Computed values

compound & system & method & remark & result \\
\hline
clean Mo(110) & MoCl5 adsorbed on a full inhibitor layer of benzoic acid (bound by PhCOOH → C7H5O2* + ½ H2; 2.0 per nm²), less one molecule per cell,, supercell area of 1.54 nm² & transition-state theory on rev-vdW-DF2//r2SCAN+rVV10 & not checked against measurements; the adsorbed precursor has a lower state, perhaps behind a barrier; with estimated vibrations & Arrhenius activation energy of molecular desorption (400 °C) 6.06 eV; log10 of the rate constant of molecular desorption in s⁻¹ (250 °C) -40.3; log10 of the rate constant of molecular desorption in s⁻¹ (400 °C) -27.3; log10 of the rate constant of molecular desorption in s⁻¹ (550 °C) -19.1 \\
amorphous Ta2O5 with 4.7 OH per nm², carrying the product of O-H* + Ru(acac)3 → O-Ru(acac)2* + Hacac & H2 adsorbed, supercell area of 1.27 nm² & transition-state theory on HSE06-D3(BJ)//r2SCAN+rVV10 & not checked against measurements; a structure isn't fully relaxed; one patch of a glass that a learned potential made; the slab has a lower form & Arrhenius activation energy of molecular desorption (250 °C) 0.62 eV; log10 of the rate constant of molecular desorption in s⁻¹ (150 °C) 7.8; log10 of the rate constant of molecular desorption in s⁻¹ (250 °C) 9.2; log10 of the rate constant of molecular desorption in s⁻¹ (350 °C) 10.2; log10 of the rate constant of molecular desorption in s⁻¹ (450 °C) 10.9 \\
clean Cu(110) & HfCl4 adsorbed on a full inhibitor layer of butanethiol (bound by BuSH → C4H9S* + ½ H2; 5.6 per nm²), less one molecule per cell,, supercell area of 1.08 nm² & transition-state theory on optB88-vdW//r2SCAN+rVV10 & not checked against measurements; with estimated vibrations & Arrhenius activation energy of molecular desorption (250 °C) 0.52 eV; log10 of the rate constant of molecular desorption in s⁻¹ (150 °C) 10.3; log10 of the rate constant of molecular desorption in s⁻¹ (250 °C) 11.5; log10 of the rate constant of molecular desorption in s⁻¹ (350 °C) 12.3 \\
amorphous InGaZnO4 with 6.9 OH per nm² & MoF6 adsorbed, 1.16 nm² cell & transition-state theory on ωB97M-V//r2SCAN+rVV10 & not checked against measurements; a lower, reacted state exists; includes a rearrangement of the surface; one patch of a glass that a learned potential made; the slab has a lower form & Arrhenius activation energy of molecular desorption (250 °C) 2.20 eV; log10 of the rate constant of molecular desorption in s⁻¹ (150 °C) -8.3; log10 of the rate constant of molecular desorption in s⁻¹ (250 °C) -3.3; log10 of the rate constant of molecular desorption in s⁻¹ (350 °C) 0.1; log10 of the rate constant of molecular desorption in s⁻¹ (450 °C) 2.5 \\
clean TiN(100) surface & MoCl5 adsorbed on a full inhibitor layer of imidazole (bound by imidazole → C3H3N2* + ½ H2; 3.9 per nm²), less one molecule per cell,, supercell area of 1.78 nm² & transition-state theory on r2SCAN+rVV10 & not checked against measurements; the inhibitors move aside, over an unknown barrier; with estimated vibrations & Arrhenius activation energy of molecular desorption (400 °C) 4.70 eV; log10 of the prefactor of molecular desorption in s⁻¹ (400 °C) 19.3; log10 of the rate constant of molecular desorption in s⁻¹ (250 °C) -26.0; log10 of the rate constant of molecular desorption in s⁻¹ (400 °C) -15.9; log10 of the rate constant of molecular desorption in s⁻¹ (550 °C) -9.5 \\
unpassivated (010)-oriented NiSi (Pnma axes, with b the smallest lattice constant) & tetrakis(dimethylamido)hafnium adsorbed on a full inhibitor layer of aniline (bound by aniline → C6H6N* + H*; 2.7 per nm²), less one molecule per cell,, supercell area of 1.13 nm² & transition-state theory on r2SCAN+rVV10 & not checked against measurements; the slab has a lower form; with estimated vibrations & Arrhenius activation energy of molecular desorption (250 °C) 1.04 eV; log10 of the prefactor of molecular desorption in s⁻¹ (250 °C) 19.1; log10 of the rate constant of molecular desorption in s⁻¹ (150 °C) 6.6; log10 of the rate constant of molecular desorption in s⁻¹ (250 °C) 9.0; log10 of the rate constant of molecular desorption in s⁻¹ (350 °C) 10.6 \\
a-Al$_{2}$O$_{3}$ with an OH site density of 7.2 sites/nm² & WCl5 adsorbed on a full inhibitor layer of acetylacetone (enol) (bound by Hacac + OH* → C5H7O2* + H2O; 3.6 per nm²), less one molecule per cell,, supercell area of 1.11 nm² & transition-state theory on optB88-vdW//r2SCAN+rVV10 & not checked against measurements; one patch of a glass that a learned potential made; the slab has a lower form; with estimated vibrations & Arrhenius activation energy of molecular desorption (400 °C) 1.26 eV; log10 of the rate constant of molecular desorption in s⁻¹ (250 °C) 5.6; log10 of the rate constant of molecular desorption in s⁻¹ (400 °C) 8.4; log10 of the rate constant of molecular desorption in s⁻¹ (550 °C) 10.1 \\
amorphous SiO2 with 4.1 OH per nm², carrying the product of O-H* + Ru(acac)2(CO)2 → O-Ru(acac)(CO)2* + Hacac & H2 adsorbed, supercell area of 1.45 nm² & transition-state theory on ωB97M-V//r2SCAN+rVV10 & not checked against measurements; one patch of a glass that a learned potential made; the precursor's own reaction is doubtful; the slab has a lower form & Arrhenius activation energy of molecular desorption (250 °C) 0.68 eV; log10 of the rate constant of molecular desorption in s⁻¹ (150 °C) 7.4; log10 of the rate constant of molecular desorption in s⁻¹ (250 °C) 9.0; log10 of the rate constant of molecular desorption in s⁻¹ (350 °C) 10.0; log10 of the rate constant of molecular desorption in s⁻¹ (450 °C) 10.8 \\